Simulation summary

[rVV10] Cd2SSe (No. 160): density = 6.079 g cm⁻³, average nearest-neighbor distance = 2.817 Å, lattice constant a = 3.938 Å, lattice constant c = 20.49 Å, mean distance d_avg of the 3 nearest atoms from the Cd site = 2.816 Å
[r2SCAN] CuV6TeSe (No. 174): density = 7.269 g cm⁻³, average nearest-neighbor distance = 2.458 Å, lattice constant a = 6.714 Å, lattice constant c = 3.369 Å, mean radius of the first coordination shell around the vanadium site = 2.768 Å
[PBEsol] CuBaF6 (No. 166): density = 4.781 g cm⁻³, average nearest-neighbor distance = 1.962 Å, lattice constant a = 7.387 Å, lattice constant c = 6.941 Å, mean distance d_avg of the 10 nearest atoms from the Ba site = 2.783 Å
[r2SCAN] AlFe3Mn2S8 (No. 166): density = 3.620 g cm⁻³, average nearest-neighbor distance = 2.354 Å, lattice constant a = 7.118 Å, lattice constant c = 17.59 Å, mean distance d_avg of the 6 nearest atoms from the Fe site = 2.455 Å
[PBEsol] BiCo2SbO8 (No. 71): density = 7.446 g cm⁻³, average nearest-neighbor distance = 1.917 Å, lattice constant a = 6.279 Å, length of lattice vector b = 6.395 Å, lattice constant c = 6.406 Å, mean distance d_avg of the 6 nearest atoms from the Co site = 1.912 Å
[r2SCAN] ZnSn3Se4 (No. 166): density = 6.108 g cm⁻³, average nearest-neighbor distance = 2.898 Å, lattice constant a = 4.137 Å, lattice constant c = 40.58 Å, mean distance d_avg of the 6 nearest atoms from the Se site = 2.930 Å
[r2SCAN] CuInSbTe4 (Imma): density = 6.267 g cm⁻³, average nearest-neighbor distance = 2.696 Å, lattice constant a = 8.331 Å, length of lattice vector b = 8.466 Å, lattice constant c = 12.18 Å, mean radius of the first coordination shell around the tellurium site = 2.584 Å
[rVV10] Pb2GeI6 (No. 166): density = 5.682 g cm⁻³, average nearest-neighbor distance = 3.209 Å, lattice constant a = 4.486 Å, lattice constant c = 62.80 Å, mean distance d_avg of the 3 nearest atoms from the I site = 3.209 Å
[PBEsol] IrFe6W (No. 123): density = 12.29 g cm⁻³, average nearest-neighbor distance = 2.496 Å, lattice constant a = 4.051 Å, lattice constant c = 5.857 Å, mean distance d_avg of the 8 nearest atoms from the W site = 2.492 Å
[PBEsol] ZrSe2 (No. 29): density = 6.134 g cm⁻³, average nearest-neighbor distance = 2.634 Å, lattice constant a = 6.674 Å, length of lattice vector b = 6.335 Å, lattice constant c = 6.381 Å, mean radius of the first coordination shell around the selenium site = 2.736 Å; vs experiment: ZrSe2 (P-3m1): density = 5.47 g/cm³
[r2SCAN] CuGeP2 (No. 8): density = 4.433 g cm⁻³, average nearest-neighbor distance = 2.265 Å
[r2SCAN] In3O (No. 182): density = 7.132 g cm⁻³, average nearest-neighbor distance = 2.453 Å, lattice constant a = 6.141 Å, lattice constant c = 5.140 Å, mean distance d_avg of the 2 nearest atoms from the In site = 2.453 Å
[r2SCAN] Cr3Si (No. 223), +2% biaxial strain in the (001) plane: density = 6.641 g cm⁻³, average nearest-neighbor distance = 2.314 Å, minimum first-shell coordination distance d_min of Cr = 2.212 Å, maximum first-shell Cr–neighbour separation r_max = 2.780 Å, strain perpendicular to the (001) plane = -1.104 %; vs experiment: unstrained Cr3Si (A15, Pm-3n): density = 6.52 g/cm³ (pycnometric)
[PBEsol] La4Sc4Sb3As (No. 38): density = 6.431 g cm⁻³, average nearest-neighbor distance = 2.876 Å, lattice constant a = 6.042 Å, length of lattice vector b = 6.043 Å, lattice constant c = 16.63 Å, mean radius of the first coordination shell around the scandium site = 3.325 Å
[PBEsol] Al6Mn2LuLa (No. 225): density = 5.206 g cm⁻³, average nearest-neighbor distance = 2.457 Å, lattice constant a = 9.074 Å, mean distance d_avg of the 12 nearest atoms from the Lu site = 3.208 Å
[r2SCAN] Ti2HfSiO8 (No. 71): density = 5.811 g cm⁻³, average nearest-neighbor distance = 1.872 Å, lattice constant a = 5.943 Å, length of lattice vector b = 6.355 Å, lattice constant c = 6.511 Å, mean distance d_avg of the 6 nearest atoms from the Ti site = 1.965 Å
[r2SCAN] NiRu5Nb2 (No. 47): density = 11.01 g cm⁻³, average nearest-neighbor distance = 2.691 Å, lattice constant a = 3.834 Å, length of lattice vector b = 3.848 Å, lattice constant c = 7.666 Å, mean distance d_avg of the 12 nearest atoms from the Ni site = 2.699 Å
[rev-vdW-DF2] Se2Br (No. 12): density = 4.721 g cm⁻³, average nearest-neighbor distance = 2.597 Å, lattice constant a = 13.21 Å, length of lattice vector b = 3.679 Å, lattice constant c = 7.637 Å, angle β between the conventional lattice vectors a and c = 115.6 deg
[r2SCAN] Mn2AgSbTe4 (No. 121) (remark: not the ground state): density = 5.133 g cm⁻³, average nearest-neighbor distance = 2.784 Å, lattice constant a = 6.509 Å, lattice constant c = 12.98 Å, mean distance d_avg of the 4 nearest atoms from the Mn site = 2.748 Å
[r²SCAN+D3(BJ)] C8H6F4 (No. 2): density = 1.784 g cm⁻³, average nearest-neighbor distance = 1.214 Å, lattice constant a = 4.168 Å, length of lattice vector b = 6.017 Å, lattice constant c = 7.134 Å, mean radius of the first coordination shell around the fluorine site = 1.381 Å
[r2SCAN] RhNiAl3 (No. 156): density = 5.563 g cm⁻³, average nearest-neighbor distance = 2.474 Å, lattice constant a = 4.082 Å, lattice constant c = 5.017 Å, mean distance d_avg of the 11 nearest atoms from the Rh site = 2.600 Å
[r2SCAN] Mg2CoO3 (Immm) (remark: not the ground state): density = 4.624 g cm⁻³, average nearest-neighbor distance = 2.078 Å, lattice constant a = 2.945 Å, length of lattice vector b = 4.286 Å, lattice constant c = 8.850 Å, mean distance d_avg of the 6 nearest atoms from the Co site = 2.114 Å
[r2SCAN] In3Al3Sb4As2 (No. 156): density = 4.906 g cm⁻³, average nearest-neighbor distance = 2.643 Å, lattice constant a = 4.390 Å, lattice constant c = 21.54 Å, mean radius of the first coordination shell around the indium site = 2.733 Å
[PBEsol] GaNaCl3Br (No. 9): density = 2.607 g cm⁻³, average nearest-neighbor distance = 2.337 Å, lattice constant a = 9.820 Å, length of lattice vector b = 10.09 Å, lattice constant c = 7.175 Å, angle β between the conventional lattice vectors a and c = 90.35 deg